First-principles data

Q: What does MACE-MPA-0+D3(BJ) (machine-learned potential) give for Na2Sb2TeSe3 in Pm?
A: The atomic volume is 26.4 A^3/atom.